Computed values

- monoclinic hafnia, complex of sulfur on the oxygen site and strontium on the hafnium site, charge -2, on the O site with 3 Hf at 2.04 to 2.14 Å, atom: Hf with 6 O at 2.03 to 2.23 Å and 1 S at 2.42 Å, 2.4 Å from the defect: r²SCAN ΔSCF (remark: such values missed their lab check, which had only other elements; the frozen core may make Hf's shifts 10 to 20% too large) Hf 4f core-level binding energy shift from the defect-free crystal -0.69 eV, Hf 4f BE shift due to initial-state effects, relative to the perfect lattice -0.50 eV, final-state term of the Hf 4f CLS (referenced to the defect-free bulk) -0.19 eV
- aqueous-phase hydrolysis of the Si-Ge linkage by water in the Si(GeH3)(OH)2-GeH3 cluster representing SiGe, 4 additional explicit water molecules, pure water, associative mechanism: r²SCAN-D4/SMD//B3LYP-D4 (remark: this method missed its lab check) free energy of the pre-reaction complex with respect to the isolated reactants at 25 °C 8.0 kJ/mol, Gibbs energy of activation Δ‡G for TS1 measured from the isolated reactants (formation of the Si-O bond, 25 °C) 54.6 kJ/mol, G_rel of the 1st intermediate (adduct, T = 25 °C, referenced to separated reactants) 49.5 kJ/mol, free energy of the second transition state (Si–Ge bond breaking and hydrogen transfer) with respect to the isolated reactants at 25 °C 57.3 kJ/mol, G_rel of intermediate 2 after bond scission and attachment of a new group to the center (25 °C, reference: separated reactants) 34.0 kJ/mol, Gibbs energy ΔG of the post-reactive complex relative to the reactants at infinite separation (25 °C) -77.6 kJ/mol
- Si-terminated fluorite CoSi2(111) / 4 atomic planes of hcp Ti(0001) / Si-terminated fluorite CoSi2(111) junction, lowest layer named first, shared in-plane supercell holding 7:12:7 surface cells, peak strain 1.5%, angle between close-packed rows across the lower interface 11°, across the upper 11°, metal on both sides oriented alike: PBEsol + Landauer transport (remark: the same calculation in r2SCAN missed its lab check on sharp joins of pure metals; an idealized interface; a layer is distorted or partly rebuilt; its magnetic state is unsure) spin-up specific resistance 6.87 fΩ m², specific resistance of the spin-down channel 6.87 fΩ m²
- SrTiO3 (amorphous), reaction Ti-O + HF → Ti-F + H-O of one molecule with one Ti-O bond, attack on Ti with 5 O ligands, at one bond of length 1.8 Å selected for a low TS, leaving O attached to 1 Ti and 3 Sr at 100°, 100° and 106° relative to the bond: r²SCAN+rVV10 (remark: a learned potential made the glass) calculated zone-center band gap of the bare supercell before adding the molecule 3.64 eV
- defect complex of an oxygen vacancy and an added fluorine atom near the a-Hf0.5Zr0.5O2/a-SiO2 heterointerface, a-Hf0.5Zr0.5O2 side of interface 1, d = 1.2 Å: r2SCAN (remark: one site in one model; a nearby site is lower; a lower state of another sort isn't counted; a lower structure may be missing; not checked against measurements) energy of reaction for passivation, atoms referenced to F2 molecules, Fermi energy at midgap of a-Hf0.5Zr0.5O2 (negative = exothermic) -5.07 eV, ΔE of the reaction defect + HF → passivated defect + 1/2 H2 at E_F = midgap of amorphous Hf0.5Zr0.5O2 (ΔE < 0 exothermic) -2.25 eV
- Si vacancy near the interface of SiO2 on the (1-100) face of 4H-SiC, 3.8 Å past interface 2 into 4H-SiC, position bonded to 4 carbon atoms: HSE06 (remark: one site in one model; the defect moves or rebonds away from this site; this method missed its lab check) (+1/0) charge transition level above the a-SiO2 VBM 4.38 eV, trap level (+1/0) below E_C of a-SiO2 3.09 eV, Fermi level above the 4H-SiC VBM at which charge states 0 and -2 have equal formation energy 2.43 eV, 0/-2 ionization level below the CBM of 4H-SiC 0.71 eV, (0/-2) charge transition level above the a-SiO2 VBM 4.92 eV, trap level (0/-2) below E_C of a-SiO2 2.55 eV
- W(CO)6 on bare, buckled-dimer Si0.5Ge0.5(100) with p(2×2) periodicity, coverage 0.82 × 10¹⁴ cm⁻², molecular state: HSE06-D3//r²SCAN+rVV10 (remark: the same calculation in r2SCAN+rVV10 missed its lab check; one random arrangement of the alloy) adsorption energy E_ads (negative = exothermic) -0.71 eV
- amorphous gallium zinc oxide with an atomic Ga:Zn ratio of 1:5, H atom (neighbours Zn at 1.68 Å (which has 3 O), Zn at 1.70 Å (3 O); nearest O at 2.52 and 2.62 Å) at an O vacancy with one H 3.4 Å away (charge 0; as H on metal; the missing O was bonded to 1 Ga and 3 Zn; the metals nearest to the vacant site are Ga at 1.6 Å, Zn at 1.9 Å, Zn at 2.4 Å, Zn at 2.5 Å and Zn at 3.3 Å): r2SCAN (remark: a learned potential made the glass; the structure isn't a minimum in HSE06; this form is never the stable one in HSE06) site-projected s spin magnetisation (PAW sphere) 0.001 electrons
- wurtzite AlN in P63mc, vanadium (V, which isn't a vacancy) on Al's site, net spin 1 μB at charge +1 and 2 μB at charge 0: r2SCAN mass-weighted atomic displacement between the relaxed +1 and 0 charge states 0.84 amu^½ Å, largest atom displacement on changing charge state, +1/0 0.09 Å
- lone Sn adatom on an octahedrally coordinated (1T) PtS2 monolayer: transition-state theory on r²SCAN+rVV10 (remark: this method missed its lab check on barriers; may depend on the cell and k-mesh; only a scale, as the barrier is under 3 kT) single-path hopping rate in the most favorable direction at 250 °C 2.8e+11 s⁻¹, single-path hopping rate in the most favorable direction at 400 °C 4.8e+11 s⁻¹
- wurtzite Al0.86Sc0.14N(0001) sandwiched between short-circuited Ti(0001) electrodes, t = 8 cation layers, cation-ordered alloy (minority species in zigzag chains), Ti (hcp) strained to lattice-match the film, monodomain state: TASK on r²SCAN+rVV10 geometries (remark: the same calculation in HSE06 missed its lab check; an interface reacted) Φ_n (P pointing away from the interface) 1.03 eV, electron barrier height for polarization directed toward the interface 2.25 eV, hole barrier Φ_h at the interface with negative bound polarization charge 3.52 eV, E_F − E_V at the interface that the polarisation points towards 2.30 eV
- Sb substituting for Si at the coincidence interface of C54 TiSi2(001) with two sheets of graphene, substituting for Si 1.5 Å from the interface plane, one solute atom per 0.59 nm², matched at 1:4 surface cells, rotated by 0.1°, graphene strained by -2.8% and -3.4%, with a the shortest axis and c the longest: r²SCAN+rVV10 (remark: not checked against measurements; an idealized interface, with no sites tried inside the graphene) E_seg vs. substitutional solute in bulk TiSi2 (E_seg < 0: segregation favored) -0.52 eV
- Na-substituted ZnSe (F-43m, 1.56% Na occupancy on the Zn site, 3.4×10²⁰ cm⁻³), neutral dopants in a periodic supercell, undoped r2SCAN lattice parameters, without SOC: TASK on r²SCAN geometries (remark: the same calculation in HSE06 missed its lab check) calculated bandgap shift upon doping, measured between the host-like band edges -0.004 eV
- gas-phase dissociative ionization e⁻ + VHEt3 → VEt3 + H⁺ + 2 e⁻: PBE0-D3(BJ)//ωB97X-D3(BJ) (remark: not checked against measurements) 0 K thermochemical threshold energy 15.69 eV
- Ge-Si bond breaking by H2O, with assistance from H3PO4, in the water-solvated Ge(SiH3)3-SiH3 cluster model of SiGe, 3 more waters included explicitly, 1 mol dm⁻³ etchant, proceeds directly with no adduct: ωB97M-V/C-PCM//B3LYP-D4 (remark: this method missed its lab check; ωB97M-V's barriers for Ge and SiGe are far above those from measured etch rates) maximum Gibbs energy rise from the reactants or any minimum to a later transition state at 25 °C 205.1 kJ/mol, decadic logarithm of the Eyring–Polanyi rate per bond in s⁻¹ at 25 °C with etchant at 1 mol dm⁻³ -23.1
- bare NiAl(110), ordered monolayer of the carboxylic acid C13H26O2 (R-COOH → RCOO* + ½ H2, R = dodecyl), 3.46 molecules per nm², 2 per cell: r²SCAN+rVV10 on rev-vdW-DF2 geometries (remark: not checked against measurements) monolayer formation energy per molecule from the uncoated substrate and the vapor (negative values favorable) -2.41 eV, bare-substrate work function 4.86 eV
- cubic diamond (carbon), substitutional rhenium atom, charge +1, spin 1, about Td symmetry, nucleus: C with 4 C at 1.53 to 1.55 Å, 4.38 Å from the atom with the most spin, mean of 12 alike: r²SCAN on HSE06 geometries (remark: in a test radical the isotropic part was over 25% off the all-electron value) A_iso(¹³C) 0.39 MHz, ¹³C anisotropic hyperfine parameter b (A∥ = a + 2b) 0.22 MHz
- gaseous AsH2Et, name: ethylarsine: G0W0@ωB97X-D3(BJ)//ωB97X-D3(BJ) binding energy of occupied level 7 counted down from the HOMO, degenerate levels counted once 15.8 eV, binding energy of occupied level 8 counted down from the HOMO, degenerate levels counted once 19.2 eV
- rhombohedral LaAlO3 in R-3c, Mg on Al's site, net spin 3 μB at charge +2 and 2 μB at charge +1: DD-r²SCAN (remark: from an extrapolated curve; such values missed their lab check) E_rel (q = +2, from the q = +1 geometry) 0.91 eV, Huang-Rhys parameter for charge state +2, from the relaxed geometry of charge state +1 24
- one adsorbed Ag atom on the bare (110) surface of InAs: transition-state theory on rev-vdW-DF2 with r²SCAN+rVV10's prefactor (remark: the same calculation in r2SCAN+rVV10 missed its lab check on barriers) single-path hopping rate in the most favorable direction at 25 °C 5.1e+09 s⁻¹, single-path hopping rate in the most favorable direction at 100 °C 1.6e+10 s⁻¹, single-path hopping rate in the most favorable direction at 250 °C 5.8e+10 s⁻¹
- α-AlF3(01-12) + 1 AlF3, ligand transfer F* + AlCl3 → Cl* + AlFCl2, which hands Cl to the added Al atom (originally bonded to 5 F), surface unit cell of 1.92 nm²: RPBE//r²SCAN+rVV10 (remark: r2SCAN+rVV10 missed its lab check on barriers; a higher saddle may lie on the way; a lower path may exist; a more strongly bound state lies off this path; the barrier may be largely the molecule's release from another site) max_(i<j) (E_j − E_i) along the reaction path, including desorption 1.20 eV
- polar orthorhombic (Pca21) ZrO2 with Ba on 3.12% of the cation sites and Mo on 3.12% of the cation sites, stress-free, one quasi-random Zr30BaMoO64 cell, lowest unconstrained path found for polarization reversal in 32 formula units: r2SCAN (remark: not checked against measurements) polarization reversal barrier 9.7 meV per formula unit
- gaseous Mn(CF3)(CO)4⁺, doublet, cation of: tetracarbonyl(trifluoromethyl)manganese: ωB97X-D3(BJ) (remark: a ground state's spin is unsure) zero-point energy 1.296 eV
- (Mg, Si)-codoped Al0.67Sc0.33N in the rocksalt structure (4.17% and 4.17% of cation sites, respectively), relaxed lattice parameters and positions (zero stress), one Al28Sc16Si2Mg2N48 SQS, no configurational averaging: r²SCAN+rVV10 effective coordination number of Al 5.8, mean bond length of aluminum atoms 2.066 Å, effective coordination number of Sc 5.9, mean bond length of scandium atoms 2.163 Å, effective coordination number of Mg 5.8, mean bond length of magnesium atoms 2.159 Å